Computed values

Task: estimate the PBEsol on r2SCAN geometries result for Si on Hf's site (2.8 Å into the monoclinic HfO2(010) from the electrode's outer plane; nearest its centre are Si at 0.0 Å, O at 1.7 Å and O at 1.8 Å) in a stack of W(110)-electrode/monoclinic HfO2(010)/W(110)-electrode structure (remark: atoms' shifts narrowly missed their lab check; one small model of the interface; includes a wider rearrangement of the stack; atoms move off their sites).
Answer: defect-induced Hf 4f BE shift in the initial-state approximation (one atom, 3.6 Å from the defect center) 0.39 eV, defect-induced O 1s BE shift in the initial-state approximation (one atom, 3.7 Å from the defect center) 0.09 eV and defect-induced Hf 4f BE shift in the initial-state approximation (one atom, 3.7 Å from the defect center) 0.10 eV